Computed values

A neutral Si vacancy in Ge1 Ni4 Si1 (space group P4mm, no. 99) (24 atoms per supercell) was studied in HSE06, where its N(E) within ~0.4 eV of E<sub>F</sub> equals 0.324 states/eV per atom.

Within LDA, a neutral In vacancy in InGa3Al4As8 (space group Pm) (64-atom cell, from the pure elements) (remark: doubtful: it includes the strain energy of another functional's geometry) is found to have an E<sub>form</sub> of 3.21 eV.